Computed values

Task: estimate the r2SCAN meta-GGA result for cubic BaSrTiSnO6 (#216).
Answer: maximum zone-centre phonon frequency ω_max of the modelled cell 795.6 1/cm

Q: What does DFT (PBEsol) give for orthorhombic Pb4Ti2ZrSnO12 (#42)?
A: The maximum zone-centre phonon frequency ω_max of the modelled cell is 807.5 1/cm.

Task: estimate the PET-OMAD-S (machine-learned potential) result for monoclinic Ga6NSb2PAs2 (#6).
Answer: maximum zone-centre phonon frequency ω_max of the modelled cell 515.3 1/cm

Task: estimate the EAM (force field) result for tetragonal Pd2Cu9Au3 (#139).
Answer: maximum zone-centre phonon frequency ω_max of the modelled cell 241.5 1/cm and ΔH_mix relative to PdAu6 (P4/mmm) and PdCu6 (P4/mmm) -49.34 meV atom⁻¹

Task: estimate the DFT (PBEsol) result for Mg5ZnGe3O12 (P1).
Answer: maximum zone-centre phonon frequency ω_max of the modelled cell 796.8 1/cm and ΔH_mix relative to Zn2GeO4 (R-3) and Mg2GeO4 (R-3) -1.142 meV atom⁻¹

Q: What does MACE-MPA-0 (machine-learned potential) give for tetragonal La2Y6AgAu3 (#107)?
A: The maximum zone-centre phonon frequency ω_max of the modelled cell is 126.6 1/cm and the ΔH_mix relative to LaY3Ag2 (P4/mmm) and LaY3Au2 (P4/mmm) is -0.711 meV atom⁻¹.

Q: What does SevenNet-l3i5 (machine-learned potential) give for tetragonal Pd8CuAuIn6 (#139)?
A: The maximum zone-centre phonon frequency ω_max of the modelled cell is 167.8 1/cm and the ΔH_mix relative to Pd4CuIn3 (P4/mmm) and Pd4AuIn3 (P4/mmm) is 3.878 meV atom⁻¹.

Task: estimate the PET-OMat-S (machine-learned potential) result for tetragonal CoMg3In (#123).
Answer: maximum zone-centre phonon frequency ω_max of the modelled cell 382.0 1/cm

Q: What does SevenNet-l3i5 (machine-learned potential) give for orthorhombic V2CrRh5 (#38) (remark: not the ground state)?
A: The maximum zone-centre phonon frequency ω_max of the modelled cell is 244.5 1/cm and the ΔH_mix relative to Cr3Rh5 (Amm2) and V3Rh5 (Amm2) is -9.039 meV atom⁻¹.

Task: estimate the PET-OMAD-S+D3(BJ) (machine-learned potential) result for monoclinic Mg4Hg6Te3S5Se2 (#5).
Answer: maximum zone-centre phonon frequency ω_max of the modelled cell 360.2 1/cm and ΔH_mix relative to Mg2Hg3S4Se (I-4m2) and Mg2Hg3Te4Se (I-4m2) 21.95 meV atom⁻¹

Q: What does PET-OMat-S (machine-learned potential) give for orthorhombic SnPb3Se2Te2 (#42)?
A: The maximum zone-centre phonon frequency ω_max of the modelled cell is 117.9 1/cm and the ΔH_mix relative to Pb2SeTe (Pmm2) and Sn2SeTe (Pmm2) is 0.857 meV atom⁻¹.

Q: What does MACE-MPA-0 (machine-learned potential) give for tetragonal SrPbSn2O6 (#121)?
A: The maximum zone-centre phonon frequency ω_max of the modelled cell is 670.8 1/cm.

Task: estimate the CHGNet 0.3.0 (machine-learned potential) result for orthorhombic Sr3CaFePtO8 (#38).
Answer: maximum zone-centre phonon frequency ω_max of the modelled cell 602.9 1/cm

Task: estimate the MACE-MPA-0 (machine-learned potential) result for LuTaN2O (Fmmm).
Answer: maximum zone-centre phonon frequency ω_max of the modelled cell 947.0 1/cm

Task: estimate the SevenNet-0 (machine-learned potential) result for tetragonal Sr2HfTiO6 (#87).
Answer: maximum zone-centre phonon frequency ω_max of the modelled cell 793.0 1/cm

Task: estimate the SevenNet-0+D3(BJ) (machine-learned potential) result for rhombohedral KLi2Au3P2 (#166).
Answer: maximum zone-centre phonon frequency ω_max of the modelled cell 367.1 1/cm

Q: What does rev-vdW-DF2 give for monoclinic Ga4Te2SeS (#6)?
A: The maximum zone-centre phonon frequency ω_max of the modelled cell is 302.3 1/cm and the ΔH_mix relative to Ga2TeS (P2/m) and Ga2TeSe (P2/m) is 3.330 meV atom⁻¹.

Task: estimate the SevenNet-0 (machine-learned potential) result for tetragonal KAu2AsO4 (#121).
Answer: maximum zone-centre phonon frequency ω_max of the modelled cell 642.9 1/cm

Q: What does PET-OMat-S (machine-learned potential) give for orthorhombic Ca2SiTe3Se (#38)?
A: The maximum zone-centre phonon frequency ω_max of the modelled cell is 284.3 1/cm.

Q: What does SevenNet-0+D3(BJ) (machine-learned potential) give for orthorhombic PbHg3Se4 (#31)?
A: The maximum zone-centre phonon frequency ω_max of the modelled cell is 165.0 1/cm.

Q: What does PET-OMat-S (machine-learned potential) give for tetragonal BaCu3In (#107)?
A: The maximum zone-centre phonon frequency ω_max of the modelled cell is 161.4 1/cm.

Task: estimate the MACE-MPA-0 (machine-learned potential) result for orthorhombic Sr4TaSbN2O6 (#38).
Answer: maximum zone-centre phonon frequency ω_max of the modelled cell 889.3 1/cm and ΔH_mix relative to Sr2TaNO3 (Cmcm) and Sr2SbNO3 (Cmcm) -16.78 meV atom⁻¹

Q: What does BEEF-vdW give for AlIn2B3P3Sb3 (P31m)?
A: The maximum zone-centre phonon frequency ω_max of the modelled cell is 636.9 1/cm and the ΔH_mix relative to InBPSb (P3m1) and AlBPSb (P3m1) is -4.084 meV atom⁻¹.

Task: estimate the PET-OMAD-S (machine-learned potential) result for orthorhombic Sr2Ag2TeSBr2 (#74).
Answer: maximum zone-centre phonon frequency ω_max of the modelled cell 208.0 1/cm

Q: What does DFT (PBEsol) give for cubic AlIn3As4 (#215)?
A: The maximum zone-centre phonon frequency ω_max of the modelled cell is 325.9 1/cm.

Q: What does PET-MAD-S 1.6+D3(BJ) (machine-learned potential) give for Hg2Zn2S2TeSe (Cm)?
A: The maximum zone-centre phonon frequency ω_max of the modelled cell is 274.8 1/cm and the ΔH_mix relative to HgZnSSe (Cm) and HgZnSTe (Cm) is 4.083 meV atom⁻¹.

Q: What does SevenNet-l3i5 (machine-learned potential) give for monoclinic Tl4Cr2F2ICl5 (#12)?
A: The maximum zone-centre phonon frequency ω_max of the modelled cell is 535.1 1/cm and the ΔH_mix relative to Tl2CrFCl3 (Immm) and Tl2CrFI3 (Immm) is 24.88 meV atom⁻¹.

Task: estimate the SevenNet-0 (machine-learned potential) result for tetragonal YHfTiRh3 (#139).
Answer: maximum zone-centre phonon frequency ω_max of the modelled cell 189.0 1/cm and ΔH_mix relative to YHf2Rh3 (P4/mmm) and YTi2Rh3 (P4/mmm) 6.034 meV atom⁻¹

Task: estimate the DFT-LDA result for BaSbO3 (C2/m).
Answer: maximum zone-centre phonon frequency ω_max of the modelled cell 555.0 1/cm

Q: What does MACE-MPA-0+D3(BJ) (machine-learned potential) give for Rb6BiAsS8 (P-43m)?
A: The maximum zone-centre phonon frequency ω_max of the modelled cell is 362.6 1/cm.

Q: What does PET-OMAD-S (machine-learned potential) give for orthorhombic CaZnIn2N2 (#74)?
A: The maximum zone-centre phonon frequency ω_max of the modelled cell is 617.5 1/cm.

Q: What does SevenNet-0 (machine-learned potential) give for tetragonal Cs2AgPbBrCl5 (#79)?
A: The maximum zone-centre phonon frequency ω_max of the modelled cell is 158.1 1/cm.